Compound & Symmetry & Case & Method & Remark & Result \\
\hline
LiZn$_4$AuSi$_4$F$_{30}$ & P$\bar{1}$, triclinic & - & r²SCAN+rVV10 & - & atomic volume 11 Å3/atom \\
CaHfN$_2$ & P4/nmm, tetragonal & - & HSE06 with spin-orbit coupling where it matters, averaged at 300 K, over all directions & - & average hole effective mass (HSE06) 0.72 m_e \\
FeV$_2$N$_3$(0001) surface & P$\bar{6}$m2, hexagonal & - & DFT-r2SCAN & - & work function φ 5.9 eV \\
Na$_2$La$_2$Th$_5$ & P$\bar{3}$m1, trigonal & - & r²SCAN+rVV10 & - & {0001} Wulff area fraction 61 % \\
Ba6MgPd2W3O18 & I4/mmm & - & DFT-r2SCAN & - & calculated energy band gap 0.3 eV \\
Sc2IrSbI2 & P3m1 & no spin & r²SCAN+rVV10 & - & theoretical density 6.24 g/cm³; cohesive energy per atom 4.73 eV/atom \\
MgPtTe & F$\bar{4}$3m, cubic & - & r²SCAN+rVV10 & with spin-orbit coupling & energy relative to competing phases 89 meV atom⁻¹ \\
NaCoMnO$_4$ & Pmmn, orthorhombic & - & DFT-r2SCAN & - & theoretical density 4.37 g/cm³; energy relative to competing phases -20 meV atom⁻¹; cohesive energy per atom 4.76 eV/atom \\
Li$_2$Zr$_2$O$_3$ & R$\bar{3}$m, rhombohedral & - & DFT-r2SCAN & - & net spin moment 0.0 μB per atom \\
MnSbF$_9$(0001) surface & P$\bar{3}$, trigonal & - & r²SCAN+rVV10 & about 0.6 eV less on a face of like energy & ionisation energy I at the semilocal level 10.10 eV; electron affinity χ from a semilocal functional 7.18 eV \\
HfGe$_2$F$_8$ & P$\bar{1}$, triclinic & - & r²SCAN+rVV10 & - & heat of formation -3.0 eV/atom \\
Ti$_5$As$_4$ & P6$_3$/mcm, hexagonal & - & DFT-r2SCAN & - & bulk elastic modulus 141 GPa \\